With PBEsol, we obtain for SrPb3Ba2B2N6 [I4mm, No. 107] (remark: doubtful: the cell and its end members may not have kept one structure) an E_mix (ref. Sr2BaBN3 and Pb2BaBN3, both P4/mmm) of -34.04 meV atom⁻¹.